Computed values

Formula, System, Theory, Remark, Stable charge with the Fermi level at the VBM of GaAs [e], Stable charge with the Fermi level at the CBM of GaAs [e]
an As vacancy near the interface of pseudomorphic Al0.25Ga0.75As on GaAs(001), "6.4 Å into the GaAs from interface 1, at a site bonded to 4 Ga", HISS, one site in one model; shallow levels aren't counted; the defect moves or rebonds away from this site, 3, -3
an As dangling bond (backed by two Ga and one As) with S in place of the As near the interface of Al2O3 on As-terminated GaAs(001), "1.2 Å into the GaAs from interface 2, the lower As-terminated (001) face of GaAs against Al2O3", HSE, one site in one model; shallow levels aren't counted, 0.00, -2
interstitial H near the pseudomorphic In0.5Ga0.5P/GaAs(001) interface, "5.3 Å deep on the In0.5Ga0.5P side of interface 1, q = +1 bonds to 1 P, q = -1 bonds to 1 Ga", HISS, one site in one model; shallow levels aren't counted; its depth differs with its charge, 1, -1